Crystal & Symmetry & Theory & Remark & Result \\
\hline
ordered Cd₀.₇₅Zn₀.₂₅ & Fm3̄m, cubic & PET-OMAD-S (machine-learned potential) & doubtful: the cell is unstable against strain in DFT & elastic tensor component C11 42.56 GPa; elastic tensor component C12 65.00 GPa; elastic tensor component C44 -5.13 GPa \\
La₅CoSn & P4/mmm, tetragonal & MACE-MPA-0 (machine-learned potential) & - & elastic tensor component C11 52.40 GPa; elastic tensor component C12 42.56 GPa; elastic tensor component C13 28.21 GPa; elastic tensor component C33 64.37 GPa; elastic tensor component C44 -30.30 GPa \\